Calculated properties

When an In atom (bonded to 5 O; 3.76 Å from the defect) at interstitial H (charge +1; as a hydroxyl; nearest metals In at 2.6 Å, Zn at 2.6 Å, In at 2.7 Å, In at 2.9 Å and In at 3.0 Å) in a-InZnO (In:Zn = 1:1) is calculated with HSE06 on r2SCAN geometries (remark: such values missed their lab check, which had only other elements; a learned potential made the glass; includes a lasting rearrangement of the glass), the ¹¹⁵In NQCC (C_Q) is 177 MHz. When Ta(N(CH3)2)5 adsorbed on Al-terminated Al3Ta(110) is calculated with rev-vdW-DF2 (remark: this method missed its lab check), the binding energy to the surface (negative if bound) is -0.87 eV and the E_form using solid Ta and CH4, NH3 and H2 gases as references is 7.64 eV. When a surface Si atom (bonded to 3 Si, and to B of the adsorbate; 0.2 Å below the adsorbate-free surface's top heavy atom) beside reacted BMe3 (split into C2H6B (on Si) and CH3 (on Si)) on clean (100) surface of silicon with p(2×2) ordering of buckled dimers (at a coverage of 0.85/nm²) is calculated with PBEsol ΔSCF on r2SCAN+rVV10 geometries (remark: its lab check passed, but had no case like this; other products may be lower), the Si 2p3/2 binding energy (referenced to the vacuum level of the adsorbate-free surface, calibrated to one measured line) is 104.22 eV and the Si 2p3/2 BE shift from the substrate signal is -0.12 eV. We ran PBEsol + Landauer transport on the Al-terminated θ-CuAl2(110) / 3.3 F atoms per nm² / Al2-terminated θ-CuAl2(110) junction (listed from the bottom up, close-packed rows parallel) (remark: the same calculation in r2SCAN missed its lab check on sharp joins of pure metals; an idealized interface) and found that its resistance–area product (RA) is 0.320 fΩ m², its mean reflection coefficient for electrons is 22.8 % and its G/A (Landauer) is 0.7126 ×10¹⁵ S/m². When the carbon-oxygen pair (C_Al–O_i) in α-Al2O3 (q = 0, S = 1/2, approximately C1 symmetry) is calculated with PBEsol on HSE06 geometries (remark: this charge is never the stable one), the summed spin population Σρ(Al) is 0.00 electrons, the summed spin population Σρ(C) is 0.06 electrons and the summed spin population Σρ(O) is 0.94 electrons. We ran r2SCAN + T-matrix on boron at an interstitial site (B_i) in diamond (C) (net charge +1 e) (remark: not checked against measurements) and found that its resonance frequency for phonon scattering is 8.0 THz. When Si-terminated PtSi(011) with adsorbed cyclo[C(CH3)(SiCl2)CHCHCHCH] (axes b < a < c) is calculated with rev-vdW-DF2 (remark: this method missed its lab check), the formation energy with CH4(g), SiH4(g), HCl(g) and H2(g) as reference species is 2.35 eV. We ran RPBE//rev-vdW-DF2 on the dissociation of adsorbed cyclo[CH2CHCHCHCHCH] into adsorbed C6H6 and H on the Co(0001) surface and found that its forward barrier Ea,fwd, referenced to the adsorbed reactant is 0.55 eV. We ran HSE06 ΔSCF on r2SCAN+rVV10 geometries on a Ti atom (bonded to 4 Cl, and to O of the surface) of intact adsorbed TiCl4 on OH-terminated amorphous InGaZnO4 (6.9 OH nm⁻²) (at a coverage of 0.86/nm²) (remark: not checked against measurements; one small patch, and a learned potential made the glass; the surface is metastable, as it has a lower form; a bond of the surface opens; less sure, as electrons probably drifted into a level that the hole pulls down; less sure for a transition metal in a compound) and found that its Ti 2p3/2 chemical shift referenced to the titanium atom bonded to 4 Cl in the free TiCl4 molecule is -2.32 eV. When Cl on O's site in amorphous In-Ga-Zn oxide (In:Ga:Zn = 2:1:2) is calculated with DD-PBE0 (remark: a learned potential made the glass; not checked against measurements; some of its traps are shallow in r2SCAN, and may ionise in a larger cell), the standard deviation of the ε(+1/-1) transition level across defect sites is 0.52 eV. When gaseous Sb(SH)3 (name: tris(sulfanyl)antimony) is calculated with binary-encounter-Bethe (BEB) theory on Hartree-Fock orbitals with an ωB97M-V threshold (remark: not checked against measurements), the ⟨σ_ion v⟩ for Maxwellian electrons at kT_e = 2 eV is 6.9e-16 m³/s, the ⟨σ_ion v⟩ for Maxwellian electrons at kT_e = 3 eV is 5.1e-15 m³/s, the ⟨σ_ion v⟩ for Maxwellian electrons at kT_e = 5 eV is 2.9e-14 m³/s and the ⟨σ_ion v⟩ for Maxwellian electrons at kT_e = 10 eV is 1.3e-13 m³/s. We ran HSE06 on a zinc substitutional on silicon (Zn_Si) in sinoite (N2OSi2) (charge 0, spin 1, about C1 symmetry, nucleus: Zn with 1 O at 1.82 Å and 3 N at 1.92 to 1.99 Å, part of the defect, 1.95 Å from the atom with the most spin) (remark: the isotropic part lacks core polarization) and found that its ⁶⁷Zn A-tensor principal value closest to zero is -16.5 MHz, its zinc-67 hyperfine interaction along the principal axis of intermediate coupling strength is -20.0 MHz and its principal component of A(⁶⁷Zn) with the largest absolute value is -21.5 MHz. We ran r2SCAN + SOC on B3Ru2 [P6_3/mmc] (remark: not checked against measurements) and found that its λe-ph is 0.132, its transport electron-phonon coupling constant λtr along a is 0.124, its transport electron-phonon coupling constant λtr along c is 0.174 and its ω_log is 36.4 meV. When NH2* + O* → NH* + OH* on γ-TiAl(110) (Al termination) is calculated with r2SCAN+rVV10//rev-vdW-DF2 (remark: the same calculation in rev-vdW-DF2 missed its lab check; the saddle has no imaginary mode on a rigid slab; a lower minimum lies just before the saddle; the slab's lower magnetic state isn't used), the activation barrier from reactants adsorbed at infinite separation is 1.08 eV. We ran r2SCAN on diamond-structure Ge (Fd-3m) in which As replaces 1.56% of the atoms (N_As = 6.8×10²⁰ cm⁻³) (periodic charge-neutral doping, pristine r2SCAN lattice constants, SOC not included, using the L-valley conduction band edge) (remark: not checked against measurements) and found that its ΔE of the lowest split CBM level (doped minus undoped) is -0.347 eV, its spectral weight of the lowest level of the split conduction band edge is 14 %, its energy of the second-lowest split conduction-band-edge level in the doped crystal relative to the undoped edge is -0.041 eV and its spectral weight carried by the second-lowest level arising from the conduction-band-edge splitting is 84 %. We ran ωB97M-V//ωB97X-D3(BJ) on the reactant complex of the gas-phase oxidative addition CoCp(CO) + SiH2Cl2 → CoH(SiHCl2)Cp(CO) (in the S = 1 spin state) (remark: not checked against measurements) and found that its enthalpy minus the summed enthalpies of the isolated reactants, all at 298 K is -16.1 kJ mol⁻¹. When the model's 20 Si atoms bonded to three Si and one O in the Si in a stack of HfO2/SiO2/Si(110) is calculated with PBEsol on HSE06 geometries (remark: atoms' shifts narrowly missed their lab check; one small model of the interface; the frozen core made Si's shifts 12% too large in test molecules), the average initial-state Si 2p core-level shift relative to the mean binding energy inside the silicon is 0.36 eV, the lowest initial-state shift ΔEB of the Si 2p level relative to its mean in the interior of the silicon is -0.10 eV and the upper end of the range of initial-state Si 2p BE shifts from the mean line inside the Si is 0.90 eV. We ran LC-ωPBE-D3(BJ)/SMD//B3LYP-D4 with no outer waters on the aqueous conversion of [Bi(H2PO4)(H2O)7]²⁺ (square antiprismatic, singlet, ligand bound by 1 phosphoryl O, protonated at phosphoryl O ×2) to [Bi(H2PO4)(H2O)5]²⁺ (pentagonal pyramidal, singlet, ligand bound by 1 phosphoryl O, protonated at phosphoryl O ×2) (balanced by liquid water; ligand, in any protonation state: phosphate) (remark: not checked against measurements) and found that its standard Gibbs free energy change at 25 °C is -3.2 kJ mol⁻¹. We ran RPBE on r2SCAN geometries on Cu on Pd's site in amorphous Pd80Si20 (mean over sites) (remark: not checked against measurements; a learned potential made the glass) and found that its substitutional energy with respect to bulk copper and bulk palladium is 0.33 eV. When the ionization equilibrium [Ce(OH)3(H2O)4]⁺ ⇌ H⁺ + [Ce(OH)4(H2O)2] + H2O in aqueous media is calculated with LC-ωPBE-D3(BJ)/SMD//B3LYP-D4 with no outer waters and a literature proton hydration energy (remark: the same calculation in ωB97M-V/SMD missed its lab check; the method's mean absolute error on like measurements is 4.1 log units), the acidity constant pK_a at 25 °C is 7.3. We ran PBE0-D3(BJ) on gaseous In(NMe2)2(OiPr) and found that its distance from the central In to the ligand N atom is 2.004 Å, its distance from the central In to the ligand O atom is 1.994 Å, its intrinsic atomic orbital (IAO) charge of the central In atom is 1.14 e and its Bader partial charge on the In centre is 1.68 e. We ran B3LYP-D4/C-PCM with no outer waters on [MoF5(OH)]2- (solvent: water) (oct., spin mult. 3) and found that its O–H bond length for the most positively charged H is 0.972 Å, its zero point energy EZP is 56.8 kJ mol⁻¹ and its molybdenum coordination number (CN) is 6. When the reaction 1/2 H2(g) → H(surface) on reconstructed, initially clean β-Ga2O3(010) surface with 20.4 adsorbed H atoms per nm² (cell area 1.37 nm²) is calculated with HSE06//r2SCAN+rVV10 (remark: not checked against measurements; a rebuilt layer, which a real surface needn't reach), the mean differential reaction energy over the range from zero to this coverage is -0.22 eV and the incremental reaction energy, averaged from 14.6 per nm² up to this coverage is 0.19 eV. We ran ωB97M-V//ωB97X-D3(BJ) on the gas-phase dissociation Al(NEt2)2 → Al(NEt2) + NEt2 (remark: not checked against measurements) and found that its dissociation energy at 0 K is 1.77 eV. When MoF6/SiCl4/H2 thermal ALD of MoSi2 (dosed in that order) on Si-terminated t-MoSi2(112) (t = tetragonal) (doses: 10 Pa for 2 s then 100 Pa for 10 s then 100 Pa for 10 s, with 5 s purges) is calculated with a mean-field microkinetic model on RPBE//rev-vdW-DF2 (worse than guessing on published processes) (remark: this model missed its lab check; saturation is unsure, as dense layers rebuild the surface; no growth of MoSi2; that may be false, as this functional puts deposition too far uphill; not yet steady), the net Mo atom uptake per ALD cycle at 100 °C is 0.00 atoms/nm², the net Si atom uptake per ALD cycle at 100 °C is 0.00 atoms/nm², the net Mo atom uptake per ALD cycle at 200 °C is 0.00 atoms/nm², the net Si atom uptake per ALD cycle at 200 °C is 0.00 atoms/nm², the net Mo atom uptake per ALD cycle at 300 °C is 0.00 atoms/nm² and the net Si atom uptake per ALD cycle at 300 °C is -0.020 atoms/nm². When yttrium on the gold sublattice at the γus configuration for (111) slip by 1/6[11-2] in Au [Fm-3m] is calculated with r2SCAN, the net atomic charge of Y from Bader analysis, site nearest the fault plane is 1.86 e, the nearest-neighbour distance of Y at the site closest to the fault plane is 2.925 Å, the Bader charge on Y in the bulk-like region far from the fault is 1.85 e, the dNN(Y) far from the fault is 2.948 Å and the relaxation volume Ω_rel in the bulk-like region distant from the fault is 8.4 Å³. When Ir_6 on single-layer MoS2 (most stable configuration found, no reaction with the surface) is calculated with rev-vdW-DF2 (remark: the same calculation in r2SCAN+rVV10 missed its lab check; rests on an intact structure that is metastable against reacting with the surface), the energy to split into supported clusters of 4 and 2 atoms is 3.46 eV and the energy to split into supported clusters of 3 and 3 atoms is 3.87 eV. We ran r2SCAN molecular dynamics on one impact of a neutral 4 eV Xe atom on bare Pt(111) slab (approach at 45° from perpendicular, extrapolated incoming path passing two first-layer Pt atoms at 1.37 and 0.74 Å, target temperature 0 K, depth increasing inward from the highest host atom) (remark: one trajectory, not a mean) and found that its distance from the impinging particle to its closest neighbor after 1.3 fs of simulation time is 4.46 Å, its distance from the impinging particle to its closest neighbor after 27.2 fs of simulation time is 4.05 Å, its distance from the impinging particle to its closest neighbor after 53.7 fs of simulation time is 3.71 Å, its distance from the impinging particle to its closest neighbor after 80.2 fs of simulation time is 3.30 Å, its distance from the impinging particle to its closest neighbor after 107.3 fs of simulation time is 2.73 Å and its distance from the impinging particle to its closest neighbor after 136.3 fs of simulation time is 2.29 Å. We ran PBEsol on a foreign In atom on the (0001) crystal face of Ru [P6_3/mmc] (unreconstructed stepped (01-19) surface, terraces averaging 10.5 Å in width between alternating A- and B-type steps, substitutional In on an edge Ru site of the A-type step (close-packed, square microfacet), 1 In per 8.1 Å of step length) (remark: converged only to about 0.04 eV) and found that its ΔΦ relative to the clean surface is -0.01 eV. When As6Mg4Rh7 [Im-3m] (cell and coordinates from the r²SCAN meta-GGA) is calculated with r2SCAN + SOC + Boltzmann transport with a constant mean free path (remark: not checked against measurements), the three-axis average of the transverse orbital MR at a field-mean free path product of 100 T nm is 2.6 %, the three-axis average of the transverse orbital MR at a field-mean free path product of 1000 T nm is 53 %, the orbital Δρ/ρ (B ∥ I, three-axis average, Bℓ = 100 T nm) is 1.0 % and the orbital Δρ/ρ (B ∥ I, three-axis average, Bℓ = 1000 T nm) is 20 %. When the process e⁻ + CH2FCN → CH2F⁻ + CN (DEA, gas phase) (parent molecule: fluoroacetonitrile) is calculated with r2SCAN-D4//ωB97X-D3(BJ) (remark: not checked against measurements), the 0 K thermochemical threshold energy is 4.77 eV. When Br⁻ formation from gaseous TaClBr3 by electron-induced ion-pair dissociation, leaving TaClBr2⁺ is calculated with r2SCAN-D4//ωB97X-D3(BJ) (remark: not checked against measurements), the 0 K thermochemical threshold energy is 7.80 eV.